First-principles data

r²SCAN run on Sn0.44Al0.3Si0.14In0.12Ox glass (remark: a learned potential made the glass) finished: zero-frequency dielectric constant = 12.4
r²SCAN run on Sn0.51Zn0.24Hf0.14In0.11Ox glass (remark: a learned potential made the glass) finished: zero-frequency dielectric constant = 16.3
r²SCAN run on amorphous Si79Ba21 oxynitride with 64% N (remark: a learned potential made the glass) finished: zero-frequency dielectric constant = 10.3
r²SCAN run on Te0.87Ge0.13 glass (remark: a learned potential made the glass) finished: zero-frequency dielectric constant = 31.6
r²SCAN run on silicon oxynitride glass (SiO0.898N0.735) (remark: a learned potential made the glass) finished: zero-frequency dielectric constant = 5.60
r²SCAN run on amorphous Zn72W15Si13 oxide (remark: a learned potential made the glass) finished: zero-frequency dielectric constant = 12.8
r²SCAN run on amorphous Si95Al5 oxynitride with 44% N (remark: a learned potential made the glass) finished: zero-frequency dielectric constant = 5.74
r²SCAN run on amorphous As50Sb12P8Te30 (remark: a learned potential made the glass) finished: zero-frequency dielectric constant = 27.0
r²SCAN run on silicon lanthanum aluminum oxynitride glass (Si0.5La0.3Al0.2O0.7N0.7) (remark: a learned potential made the glass) finished: zero-frequency dielectric constant = 14.1
r²SCAN run on Zn0.52Ge0.3Si0.18Ox glass (remark: a learned potential made the glass) finished: zero-frequency dielectric constant = 9.88
r²SCAN run on B0.68Y0.17P0.15Ox glass (remark: a learned potential made the glass) finished: zero-frequency dielectric constant = 6.06
r²SCAN run on Zn0.72Ge0.28Ox glass (remark: a learned potential made the glass) finished: zero-frequency dielectric constant = 10.9